Calculated properties

Task: estimate the HSE06@PBE result for the point defect Cl_O (site 3 of 4) in MgZnW2O8 (space group P2, #3) (site fraction 1/16).
Answer: calculated maximum bandgap in the neighbourhood of the Fermi energy 3.086 eV, calculated highest occupied to lowest unoccupied eigenvalue gap 1.663 eV, net spin magnetic moment per cell 1 Bohr magnetons and highest spin moment of any atom 0.617 Bohr magnetons

Task: estimate the HSE06 result for the point defect Si_Ge^0 (site 2 of 2) in ordered Si0.5Ge2.5N4 (space group I-4, #82) (28 atoms per supercell).
Answer: calculated maximum bandgap in the neighbourhood of the Fermi energy 3.653 eV and calculated highest occupied to lowest unoccupied eigenvalue gap 3.653 eV

Q: What does PBEsol0 give for the point defect N_O (site 4 of 4) in CdInAlO4 (space group R3m, #160) (site fraction 1/16) (remark: doubtful)?
A: The calculated maximum bandgap in the neighbourhood of the Fermi energy is 0.822 eV.

Task: estimate the LDA result for Zn substituting for Al (next to 1 As and 3 Sb) in Al2AsSb (space group R3m) (under +1.5% of biaxial strain in the (0001) plane ({111} on the underlying cubic axes), 1 in 14).
Answer: calculated maximum bandgap in the neighbourhood of the Fermi energy 0.243 eV and calculated highest occupied to lowest unoccupied eigenvalue gap 0.000 eV